Calculated properties

Within LAK with a full core hole on r2SCAN geometries, an O atom (of a hydroxyl; neighbours Ga at 1.86 Å (which has 4 O), Ga at 1.92 Å (6 O); H at 0.996 Å; 1.0 Å from the defect) at interstitial H (charge +1; as a hydroxyl; nearest metals Ga at 2.3 Å, Ga at 2.4 Å, Ga at 2.6 Å, Zn at 2.7 Å and In at 2.7 Å) in amorphous In-Ga-Zn oxide (In:Ga:Zn = 2:2:1) (1 eV broadening, energy scale calibrated to ZnO's measured peak) (remark: such values missed their lab check; a learned potential made the glass) is found to have an O K-edge absorption onset at a cross section of 0.25 Mb of 534.32 eV, an absorption-weighted mean photon energy ⟨E⟩ at the O K edge from 528 to 548 eV of 539.93 eV and a position of the only O K-edge absorption peak of 538.2 eV.

C on O's site next to Mg on Hf's site in monoclinic HfO2 in P21/c (charge +2, at a 3-fold site of O, C1 symmetry, local vibrational mode: the 3rd highest of 3) was studied in r2SCAN meta-GGA (remark: may lie within the host's longitudinal optical band), where its fractional contribution to the kinetic energy of the mode from one oxygen atom located 1.33 Å from the defect carbon equals 0.43, its fractional contribution to the kinetic energy of the mode from one oxygen atom located 1.31 Å from the defect carbon equals 0.34 and its kinetic energy distribution (KED) fraction for the C atom in the defect equals 0.20.

Within r2SCAN meta-GGA, a freestanding 0.94-nm-thick (110)-oriented thin film of elemental tantalum (Ta) in Im-3m (4-layer slab) is found to have a density of states at the Fermi level of 1.08 states/(eV atom).

the reaction SiN(C(CH3)(NCH3))(CH3)* → Me-amd* + Si* on Si-terminated IrSi(011) (axes b < a < c) (Me-amd: N,N'-dimethylacetamidinate) was studied in RPBE//rev-vdW-DF2 (remark: not checked against measurements), where its energy change of the surface reaction, each species adsorbed on its own equals 0.39 eV.

Within PBEsol (partly with r2SCAN force constants) + T-matrix and Boltzmann transport, a substitutional phosphorus impurity at the arsenic site (P_As) in zinc-blende indium monoarsenide in F-43m (electrically neutral, 1x10^20 defects/cc) (remark: the same calculation in r2SCAN missed its lab check; the host's gap nearly or wholly closes in this functional) is found to have a lattice thermal conductivity κL at 300 K for a boundary mean free path of 20 nm of 3.05 W/m-K, a lattice thermal conductivity κL at 300 K for a boundary mean free path of 100 nm of 6.48 W/m-K and a lattice thermal conductivity κL at 300 K for a boundary mean free path of 1000 nm of 12.7 W/m-K.

the aqueous equilibrium [Fe(H2O)6]²⁺ + C2H3N3 ⇌ [Fe(C2H3N3)(H2O)5]²⁺ + H2O (ligand, in any protonation state: 1,2,4-triazole) was studied in r2SCAN-D4/SMD//B3LYP-D4 with 12 explicit outer waters (remark: the same calculation in ωB97M-V/SMD missed its lab check; the method's mean absolute error on like measurements is 1.9 log units), where its log₁₀ K_bind (25 °C) equals 3.9.

An O atom (bonded to 1 In, 1 Ga and 2 Zn at 1.88 to 2.29 Å) in InGaZnO4 in a low-density amorphous state at 4.75 g/cm³ (defect-free, melt-quenched sample 1) was studied in LAK on r2SCAN geometries (remark: such values missed their lab check; a learned potential made the glass), where its ¹⁷O quadrupole coupling constant (C_Q) equals -3.16 MHz.

The reaction NiI2* → Ni vacancy + NiI2(g) at a top Ni atom (originally bonded to 5 Cl) on NiCl2 (10-14) (1.44 nm² surface cell) was studied in HSE06-D3(BJ)//r2SCAN+rVV10 (remark: not checked against measurements), where its etch product desorption energy equals 3.33 eV.

Within transition-state theory with Eckart tunneling on ωB97M-V//ωB97X-D3(BJ), the homogeneous gas reaction in which BCl3 and SiH2Cl2 swap ligands to yield BHCl2 and SiHCl3 (remark: not checked against measurements) is found to have a log₁₀[k∞(100 °C)/(cm³ molec⁻¹ s⁻¹)] of -28.1, a log₁₀[k∞(200 °C)/(cm³ molec⁻¹ s⁻¹)] of -25.3, a log₁₀[k∞(300 °C)/(cm³ molec⁻¹ s⁻¹)] of -23.4 and a log₁₀[k∞(400 °C)/(cm³ molec⁻¹ s⁻¹)] of -22.0.

dissociative electron ionisation of an isolated AlH3(NH3) molecule into AlH3⁺, neutral NH3 and 2 outgoing electrons was studied in PBE0-D3(BJ)//ωB97X-D3(BJ) (remark: not checked against measurements), where its thermodynamic threshold energy at 0 K equals 11.39 eV.

Within ωB97M-V/SMD//B3LYP-D4, HF attack on Si(OH)2F-OH in water with cleavage of the Si-O bond (with 3 extra explicit water molecules and 1 M etchant, via an associative route) (remark: this method missed its lab check) is found to have a Gibbs free energy of the reactant complex relative to the separated reactants at 25 °C of 16.4 kJ mol⁻¹, a Gibbs activation energy ΔG‡ of TS1 measured from the separate reactants (2 H transfers with formation of the Si-F bond, 25 °C) of 39.7 kJ mol⁻¹, a relative Gibbs energy of intermediate 1 (adduct, 25 °C, separated reactants = 0) of 23.2 kJ mol⁻¹, a Gibbs free energy of the second intermediate (adduct) relative to the separated reactants at 25 °C of 12.4 kJ mol⁻¹, a free energy at 25 °C of the third activated complex (cleavage of the Si-O bond) with the separated reactants taken as zero of 17.4 kJ mol⁻¹ and a free energy of the product complex with respect to the isolated reactants at 25 °C of 0.2 kJ mol⁻¹.

gaseous Rh(OAc) (name: (acetato)rhodium) was studied in ωB97X-D3(BJ), where its zero-point vibrational energy equals 1.388 eV, its lowest harmonic wavenumber ν̃_min equals 35 cm-1 and its harmonic wavenumber of the highest-frequency mode equals 3188 cm-1.